First-principles data

Formula & Case & Theory & Remark & Effective d33 of a film clamped by its substrate, along the film normal [pm/V] \\
\hline
Gd-substituted polar orthorhombic Hf0.5Zr0.5O2 with Gd on 6.25% of cation sites and 1.56% of the O sites vacant to compensate it & (001) film, -3% biaxial strain, Hf15Zr15Gd2O63 SQS cell, single domain, axis 1 = long axis, axis 3 ∥ P (fluorite reference) & LDA & not checked against measurements; functionals disagree widely & -2.45 \\
Ca-doped wurtzite ZnO with Ca on 8.33% of cation sites & (0001) film, +1% biaxial strain, one Zn44Ca4O48 SQS, single-domain & r2SCAN & the same calculation in r2SCAN+rVV10 missed its lab check & 9.64 \\